Calculations on an O atom (bonded to 2 In, 1 Ga and 1 Zn at 1.85 to 2.19 Å) in amorphous InGaZnO4 generated with a cooling rate of 3 K/ps (pristine, quenched model 4) with HSE06 on r²SCAN geometries (remark: such values missed their lab check; a learned potential made the glass; the sign means little, as η is near 1) yield an oxygen-17 quadrupolar coupling C_Q of -2.61 MHz.